Compound, Space group, Method, Result
Sc3RhO, Cmcm, r²SCAN, cell volume per atom 16.1 Å³/atom
tetragonal ordered Mg0.4Cd0.6Se, I-4m2, G₀W₀@r2SCAN (with r2SCAN's spin-orbit coupling added), computed smallest direct gap from G0W0 with spin-orbit coupling 2.58 eV; computed G0W0+SOC direct–fundamental gap difference 0.00 eV
YMg2In3, P4/mmm, r²SCAN, net spin moment 0.00 μB per atom
orthorhombic CuNi3O6 (copper nickel oxide), Cmmm, "r2SCAN, with independent particles", 248 nm k value of the film 1.71; Re(ñ) of the film at 248 nm 1.58